[r2SCAN+rVV10] ZnF2(110) plus one ZnF2 unit, ligand transfer F* + AlCl(CH3)2 → Cl* + AlF(CH3)2, which hands Cl to the added Zn atom (originally bonded to 5 F), 1.65 nm² supercell: Cl-Zn distance at the transition state (a bond that the reaction forms) = 2.17 Å, Al-F distance at the transition state (a bond that the reaction forms) = 1.77 Å, Al-Cl distance at the transition state (a bond that the reaction breaks) = 2.86 Å, F-Zn distance at the transition state (a bond that the reaction breaks) = 2.39 Å, lower bound on the transition state's imaginary frequency = 146 cm-1